Task: estimate the r2SCAN result for O interstitial migration in hexagonal MoP (P-6m2) ((001) in-plane diffusion, highest-lying saddle configuration, oxygen neighboured by 1 P and 2 Mo).
Answer: shortest O-P interatomic distance 1.57 Å, shortest O-Mo interatomic distance 2.00 Å, separation of the oxygen atom from the closest ideal O-neighboring phosphorus lattice site 1.23 Å and site-to-site distance d for the O jump 2.02 Å